DFT results

InGaP2(112) (P-4m2) [zincblende (110)]/ZnGa2O4(110) (Fd-3m) interface | r²SCAN+rVV10 with HSE06 band edges | valence offset (film less substrate): 2.85 eV | conduction offset (film less substrate): 0.22 eV
P21/c SrBiO3(010) on Fm-3m GeTe(110) | r²SCAN+rVV10 with HSE06 band edges | valence offset (film less substrate): -0.88 eV | conduction offset (film less substrate): -0.07 eV